At the r²SCAN level, intermetallic Mg<sub>8</sub>NiGa<sub>2</sub> (C2/m, no. 12) shows a plasma frequency of 4.89 eV, a r.m.s. Fermi speed of 7.41 ×10⁵ m/s, a ρ·λ of 16.3 ×10⁻¹⁶ Ω m², a minimum plasma energy ħω_p of 4.45 eV, a largest principal value of ω<sub>p</sub> of 5.30 eV and a ρλ product along the best axis of 14.3 ×10⁻¹⁶ Ω m². At the r²SCAN+rVV10 level, Sn<sub>2</sub>Y<sub>6</sub>SbTe<sub>3</sub> (C2/m, no. 12) shows a mean Bader effective charge Q<sub>B</sub> of Y of 1.70 e, a mean Bader effective charge Q<sub>B</sub> of Sn of -2.00 e, a mean Bader effective charge Q<sub>B</sub> of Sb of -1.83 e and a mean Bader effective charge Q<sub>B</sub> of Te of -1.45 e. According to r²SCAN, reedmergnerite (NaSi<sub>3</sub>BO<sub>8</sub>) has a m<sub>e</sub>* of 0.52 mₑ. At the r²SCAN level, intermetallic YScMg (Cmcm, no. 63) shows a m(Y) of 0.20 μB, a m(Sc) of 0.37 μB and a m(Mg) of 0.04 μB. According to r²SCAN+U, CrTbTeO<sub>6</sub> (P-31c, no. 163) has a stiffness matrix element C<sub>11</sub> of 304 GPa, a stiffness matrix element C<sub>12</sub> of 134 GPa, a stiffness matrix element C<sub>13</sub> of 110 GPa, a stiffness matrix element C<sub>33</sub> of 202 GPa, a stiffness matrix element C<sub>44</sub> of 90.4 GPa and a stiffness matrix element C<sub>15</sub> of 24.9 GPa. At the r²SCAN level, Tm<sub>4</sub>O<sub>7</sub>BCl (P2<sub>1</sub>/c, no. 14) shows a modulus of rigidity of 53.4 GPa, a Young's modulus (Y) of 140 GPa, a negative ratio of transverse to axial strain of 0.31, a calculated density of 8.00 g cm⁻³, a bulk modulus B of 114 GPa and a universal anisotropy index A^U of 1.7. According to r²SCAN, CaThGa3 (Cmcm) has an E<sub>f</sub> of -0.66 eV/atom. According to HSE06, AgSbTe2 (P4/mmm) has a theoretical energy gap of 0.00 eV. Experimentally, AgSbTe2 (rocksalt, Fm-3m) has a band gap of 0.01 eV. According to HSE06, Ce3CuGeS7 (P63) has a theoretical energy gap of 2.64 eV. At the r²SCAN level, VRu3 (Pmm2) shows an E<sub>f</sub> of -0.10 eV/atom. At the r²SCAN+rVV10 level, the cesium silver calcium bromide Cs<sub>2</sub>AgCaBr<sub>5</sub> (Cmc2<sub>1</sub>, no. 36) shows a convex hull distance ΔE<sub>hull</sub> of 26 meV/atom, an atomization energy per atom of 3.38 eV/atom and a calculated density of 4.20 g cm⁻³. According to r²SCAN, intermetallic FePdPtAg (P4mm, no. 99) has a resistivity × MFP, worst axis of 11.6 ×10⁻¹⁶ Ω m² and a spin polarization of the current of 49 %. At the r²SCAN level, intermetallic Ca<sub>2</sub>Pd<sub>4</sub>AuGa<sub>3</sub> (P-4m2, no. 115) shows a minimum Pd–Ga interatomic distance of 2.43 angstrom, a minimum Pd–Au interatomic distance of 2.70 angstrom and a minimum Ca–Pd interatomic distance of 3.05 angstrom. According to r²SCAN, intermetallic Ru<sub>2</sub>IrGa<sub>3</sub> (P4/mmm, no. 123) has a theoretical E<sub>g</sub>^SOC of 0.00 eV. According to r²SCAN, MgPdGa2 (Cmcm) has a Pd 4d orbital occupancy per atom of 9.3, a mean energy of the filled palladium 4d states measured from the Fermi level of -3.91 eV, a Ga 4s orbital occupancy per atom of 1.2, a mean energy of the filled gallium 4s states measured from the Fermi level of -6.55 eV, a Ga 4p orbital occupancy per atom of 2.4 and a mean energy of the filled gallium 4p states measured from the Fermi level of -3.42 eV. According to r²SCAN, intermetallic Ti<sub>12</sub>AlSn<sub>3</sub> (Pmmm, no. 47) has a total spin magnetic moment with spin-orbit coupling of 11.68 μB per formula unit. According to r²SCAN+rVV10, LaZnInTe3 (Cmcm) has a valence-band separation E<sub>v1</sub> − E<sub>v2</sub> of 0.45 eV. According to HSE06, the manganese iron iodide MnFe<sub>2</sub>I<sub>8</sub> (C2/m, no. 12) has a magnitude of the largest Mn magnetic moment within atomic spheres of 4.58 μB, a magnitude of the largest Fe magnetic moment within atomic spheres of 3.84 μB and a magnitude of the largest I magnetic moment within atomic spheres of 0.15 μB. According to r²SCAN, W2Cr (I4/mmm) has an E<sub>f</sub> of 0.15 eV/atom. At the r²SCAN+rVV10 level, the silver bismuth neptunium sulfide AgBiNpS<sub>4</sub> (Imma, no. 74) shows an E<sub>f</sub> of -0.96 eV/atom. At the r²SCAN level, intermetallic Ce<sub>2</sub>CoNi<sub>2</sub> (C2/m, no. 12) shows a ⟨V<sub>Bader</sub>⟩(Ce) of 19.8 Å^3, a ⟨V<sub>Bader</sub>⟩(Co) of 16.1 Å^3 and a ⟨V<sub>Bader</sub>⟩(Ni) of 15.2 Å^3. At the r²SCAN level, intermetallic Nb<sub>6</sub>VRu<sub>5</sub> (Cmmm, no. 65) shows an unscreened free-carrier plasma energy ħω_p of 3.74 eV, a lowest unscreened intraband plasma energy over electric-field directions of 3.08 eV, an energy of the lowest-lying plasmon of 10.71 eV, an absorptance averaged over the solar spectrum in the opaque limit of 37 %, a visible light transmission (VLT) through a 10 nm film of 12 % and a hyperbolic bandwidth of 0.00 eV. At the r²SCAN level, the yttrium nickel copper carbide Y<sub>2</sub>NiCuC (P4/mmm, no. 123) shows a principal EFG component V<sub>zz</sub> at the Cu site of -0.91 ×10²¹ V/m², an EFG asymmetry (Cu) of 0.00, a Cu quadrupolar coupling constant C<sub>Q</sub> (absolute value) of 4.84 MHz, a frequency of the uppermost Cu NQR line of 2.42 MHz, a principal EFG component V<sub>zz</sub> at the C site of -2.08 ×10²¹ V/m² and an EFG asymmetry (C) of 0.00. At the r²SCAN+U level, Ni<sub>2</sub>CoTi<sub>3</sub>P<sub>6</sub>O<sub>24</sub> (P1, no. 1) shows a m(Co) of -2.60 μB.